First-principles data

With DFT-r2SCAN, we obtain for substitutional Cu on the In site at the P-core 30° Shockley partial in cubic indium phosphide (F$\bar{4}$3m) (Burgers vector 1/6⟨112⟩, line along ⟨110⟩, glide plane (111), core structure: glide set, with its core atoms paired along the line, one defect per 16.7 Å of line) a distance from Cu to its nearest atom (in the bulk, charge -2) of 2.31 Å and a Löwdin charge of Cu (in the bulk, charge -2) of 0.76 e.